formula; space group; functional; result
Mg₃In₅; I4/mmm, no. 139; r²SCAN; "In 5s orbital occupancy per atom 1.4; band center ε_5s − EF of occupied In states -5.13 eV; In 5p orbital occupancy per atom 2.4; band center ε_5p − EF of occupied In states -3.26 eV"
Ruddlesden-Popper Sr2SnO4; I4/mmm; r²SCAN; "strontium electric field gradient (Vzz) -6.17 ×10²¹ V/m²; Sr quadrupolar asymmetry parameter ηQ 0.00; absolute value of eQV_zz/h at the strontium nucleus 45.5 MHz; highest pure quadrupole resonance frequency of strontium 7.59 MHz; tin electric field gradient (Vzz) -6.00 ×10²¹ V/m²; Sn quadrupolar asymmetry parameter ηQ 0.00"
Na5CrCl8; Cmmm; r²SCAN+U+rVV10; net magnetic moment μ 0.21 μB per atom
C₆H₅IN₂O₂; P-1, no. 2; r²SCAN+SOC; "valence-band spin splitting 0.00 meV; valence-band spin-splitting strength αv 0.00 eV Å; spin-splitting energy ΔE (CB) 0.00 meV; linear spin-splitting coefficient of the conduction band 0.00 eV Å"
La₃Ga₂Si₂; C2/m, no. 12; r²SCAN; ρλ product along the least favorable axis 44.2 ×10⁻¹⁶ Ω m²
BaSrY₄Cu₂O₁₀; Pmc2₁, no. 26; r²SCAN; volume 13.5 A^3/atom
CaZn₃Ge₂; C2/m, no. 12; r²SCAN; DOS at the Fermi level 0.19 per eV per atom
MgGa₆Al₅; C2/m, no. 12; r²SCAN; "G 14.5 GPa; Young's modulus 40.8 GPa; Poisson ratio 0.40; mass density 4.72 g cm⁻³; bulk modulus 68.3 GPa; universal anisotropy index A^U 0.39"
TeSe₃O; P1, no. 1; r²SCAN+rVV10; "bulk/shear modulus ratio 1.37; longitudinal sound velocity 2.44 km/s; shear sound velocity 1.48 km/s; average speed of sound 1.64 km/s; θ_Debye 166 K; κph,min 0.35 W/mK"
NbMnP₂; Pnma, no. 62; r²SCAN; "Nb 4d orbital occupancy per atom 4.4; band center ε_4d − EF of occupied Nb states -3.38 eV; Mn 3d orbital occupancy per atom 5.7; band center ε_3d − EF of occupied Mn states -3.09 eV; P 3p orbital occupancy per atom 3.7; band center ε_3p − EF of occupied P states -4.33 eV"
Na₂PtIr₂Se₆; C2/m, no. 12; r²SCAN; "nearest-neighbour Ir–Se distance 2.50 Å; nearest-neighbour Pt–Se distance 2.53 Å; nearest-neighbour Na–Se distance 3.00 Å"
Sc₆Pt₅Ga; P2/m, no. 10; r²SCAN; "position of the reflectivity dip 420 nm; reflectance at the dip 25 %"